According to PBEsol, harmonic, lead metatantalate (PbTa₂O₆) (P4/mmm) has a lowest zone-centre optic phonon wavenumber calculated with PBEsol (negative when imaginary) of -43 1/cm, a highest zone-centre vibrational frequency in PBEsol neglecting LO–TO splitting of 875 1/cm, a PBEsol-calculated frequency of the lowest-lying cell-doubling phonon (negative for an unstable mode) of -26 1/cm, a largest imaginary phonon frequency from PBEsol (shown as negative, 0 if none) of -43 1/cm and a maximum phonon frequency (PBEsol) of 978 1/cm. At the PBEsol, harmonic level, Au₂BaSe₂ (Fmmm) shows a lowest zone-centre optic phonon wavenumber calculated with PBEsol (negative when imaginary) of 40 1/cm, a highest zone-centre vibrational frequency in PBEsol neglecting LO–TO splitting of 221 1/cm, a PBEsol-calculated frequency of the lowest-lying cell-doubling phonon (negative for an unstable mode) of 21 1/cm, a largest imaginary phonon frequency from PBEsol (shown as negative, 0 if none) of 0 1/cm, a maximum phonon frequency (PBEsol) of 242 1/cm and a centroid of the PBEsol phonon density of states of 96 1/cm. According to PBEsol, harmonic, AsRuTi (P6̄2m) has a lowest zone-centre optic phonon wavenumber calculated with PBEsol (negative when imaginary) of -45 1/cm, a highest zone-centre vibrational frequency in PBEsol neglecting LO–TO splitting of 313 1/cm, a PBEsol-calculated frequency of the lowest-lying cell-doubling phonon (negative for an unstable mode) of -23 1/cm, a largest imaginary phonon frequency from PBEsol (shown as negative, 0 if none) of -45 1/cm and a maximum phonon frequency (PBEsol) of 335 1/cm. According to PBEsol, harmonic, Br₂CsCu₂I (Pm) has a lowest zone-centre optic phonon wavenumber calculated with PBEsol (negative when imaginary) of 23 1/cm, a highest zone-centre vibrational frequency in PBEsol neglecting LO–TO splitting of 190 1/cm, a PBEsol-calculated frequency of the lowest-lying cell-doubling phonon (negative for an unstable mode) of -10 1/cm, a largest imaginary phonon frequency from PBEsol (shown as negative, 0 if none) of -10 1/cm and a maximum phonon frequency (PBEsol) of 195 1/cm. According to PBEsol, harmonic, cesium cadmium tribromide (CsCdBr₃) (Imma) has a lowest zone-centre optic phonon wavenumber calculated with PBEsol (negative when imaginary) of 14 1/cm, a highest zone-centre vibrational frequency in PBEsol neglecting LO–TO splitting of 176 1/cm, a PBEsol-calculated frequency of the lowest-lying cell-doubling phonon (negative for an unstable mode) of 13 1/cm, a largest imaginary phonon frequency from PBEsol (shown as negative, 0 if none) of 0 1/cm, a maximum phonon frequency (PBEsol) of 181 1/cm and a centroid of the PBEsol phonon density of states of 73 1/cm. According to PBEsol, harmonic, Y2ZrO5 (P21/m) has a lowest zone-centre optic phonon wavenumber calculated with PBEsol (negative when imaginary) of 98 1/cm, a highest zone-centre vibrational frequency in PBEsol neglecting LO–TO splitting of 673 1/cm, a PBEsol-calculated frequency of the lowest-lying cell-doubling phonon (negative for an unstable mode) of 58 1/cm, a largest imaginary phonon frequency from PBEsol (shown as negative, 0 if none) of 0 1/cm, a maximum phonon frequency (PBEsol) of 766 1/cm and a centroid of the PBEsol phonon density of states of 332 1/cm. At the PBEsol, harmonic level, ZrAl (P-6m2) shows a lowest zone-centre optic phonon wavenumber calculated with PBEsol (negative when imaginary) of 84 1/cm, a highest zone-centre vibrational frequency in PBEsol neglecting LO–TO splitting of 423 1/cm, a PBEsol-calculated frequency of the lowest-lying cell-doubling phonon (negative for an unstable mode) of 47 1/cm, a largest imaginary phonon frequency from PBEsol (shown as negative, 0 if none) of 0 1/cm, a maximum phonon frequency (PBEsol) of 423 1/cm and a centroid of the PBEsol phonon density of states of 203 1/cm. According to PBEsol, harmonic, MgS2O7 (C2) has a lowest zone-centre optic phonon wavenumber calculated with PBEsol (negative when imaginary) of 96 1/cm, a highest zone-centre vibrational frequency in PBEsol neglecting LO–TO splitting of 1300 1/cm, a PBEsol-calculated frequency of the lowest-lying cell-doubling phonon (negative for an unstable mode) of 29 1/cm, a largest imaginary phonon frequency from PBEsol (shown as negative, 0 if none) of 0 1/cm, a maximum phonon frequency (PBEsol) of 1371 1/cm and a centroid of the PBEsol phonon density of states of 521 1/cm. According to PBEsol, harmonic, BrCl₃Na₄ (Pm3̄m) has a lowest zone-centre optic phonon wavenumber calculated with PBEsol (negative when imaginary) of 65 1/cm, a highest zone-centre vibrational frequency in PBEsol neglecting LO–TO splitting of 196 1/cm, a PBEsol-calculated frequency of the lowest-lying cell-doubling phonon (negative for an unstable mode) of 48 1/cm, a largest imaginary phonon frequency from PBEsol (shown as negative, 0 if none) of 0 1/cm, a maximum phonon frequency (PBEsol) of 243 1/cm and a centroid of the PBEsol phonon density of states of 131 1/cm. At the PBEsol, harmonic level, TlLaO2 (R-3m) shows a lowest zone-centre optic phonon wavenumber calculated with PBEsol (negative when imaginary) of 33 1/cm, a highest zone-centre vibrational frequency in PBEsol neglecting LO–TO splitting of 457 1/cm, a PBEsol-calculated frequency of the lowest-lying cell-doubling phonon (negative for an unstable mode) of 15 1/cm, a largest imaginary phonon frequency from PBEsol (shown as negative, 0 if none) of 0 1/cm, a maximum phonon frequency (PBEsol) of 529 1/cm and a centroid of the PBEsol phonon density of states of 201 1/cm. According to PBEsol, harmonic, H₅LaPt (Amm2) has a lowest zone-centre optic phonon wavenumber calculated with PBEsol (negative when imaginary) of -52 1/cm, a highest zone-centre vibrational frequency in PBEsol neglecting LO–TO splitting of 2112 1/cm, a PBEsol-calculated frequency of the lowest-lying cell-doubling phonon (negative for an unstable mode) of -295 1/cm, a largest imaginary phonon frequency from PBEsol (shown as negative, 0 if none) of -295 1/cm and a maximum phonon frequency (PBEsol) of 2115 1/cm. At the PBEsol, harmonic level, Ca₂F₇In (Aem2) shows a lowest zone-centre optic phonon wavenumber calculated with PBEsol (negative when imaginary) of 53 1/cm, a highest zone-centre vibrational frequency in PBEsol neglecting LO–TO splitting of 501 1/cm, a PBEsol-calculated frequency of the lowest-lying cell-doubling phonon (negative for an unstable mode) of 10 1/cm, a largest imaginary phonon frequency from PBEsol (shown as negative, 0 if none) of 0 1/cm, a maximum phonon frequency (PBEsol) of 522 1/cm and a centroid of the PBEsol phonon density of states of 253 1/cm. At the PBEsol, harmonic level, MnPt3O6 (Cmmm) shows a lowest zone-centre optic phonon wavenumber calculated with PBEsol (negative when imaginary) of 105 1/cm, a highest zone-centre vibrational frequency in PBEsol neglecting LO–TO splitting of 709 1/cm, a PBEsol-calculated frequency of the lowest-lying cell-doubling phonon (negative for an unstable mode) of 48 1/cm, a largest imaginary phonon frequency from PBEsol (shown as negative, 0 if none) of 0 1/cm, a maximum phonon frequency (PBEsol) of 743 1/cm and a centroid of the PBEsol phonon density of states of 372 1/cm. According to PBEsol, harmonic, BaCs₂O₇Pa₂ (I4/mmm) has a lowest zone-centre optic phonon wavenumber calculated with PBEsol (negative when imaginary) of 49 1/cm, a highest zone-centre vibrational frequency in PBEsol neglecting LO–TO splitting of 665 1/cm, a PBEsol-calculated frequency of the lowest-lying cell-doubling phonon (negative for an unstable mode) of -54 1/cm, a largest imaginary phonon frequency from PBEsol (shown as negative, 0 if none) of -54 1/cm and a maximum phonon frequency (PBEsol) of 767 1/cm. At the PBEsol, harmonic level, BaMg4GeSb2 (P4/mmm) (element: Ba) shows a lowest zone-centre optic phonon wavenumber calculated with PBEsol (negative when imaginary) of 51 1/cm, a highest zone-centre vibrational frequency in PBEsol neglecting LO–TO splitting of 301 1/cm, a PBEsol-calculated frequency of the lowest-lying cell-doubling phonon (negative for an unstable mode) of 24 1/cm, a largest imaginary phonon frequency from PBEsol (shown as negative, 0 if none) of 0 1/cm, a maximum phonon frequency (PBEsol) of 313 1/cm and a centroid of the PBEsol phonon density of states of 155 1/cm. At the PBEsol, harmonic level, thallous perrhenate (TlReO₄) (I4₁/amd) shows a lowest zone-centre optic phonon wavenumber calculated with PBEsol (negative when imaginary) of 13 1/cm, a highest zone-centre vibrational frequency in PBEsol neglecting LO–TO splitting of 975 1/cm, a PBEsol-calculated frequency of the lowest-lying cell-doubling phonon (negative for an unstable mode) of 11 1/cm, a largest imaginary phonon frequency from PBEsol (shown as negative, 0 if none) of 0 1/cm, a maximum phonon frequency (PBEsol) of 976 1/cm and a centroid of the PBEsol phonon density of states of 318 1/cm.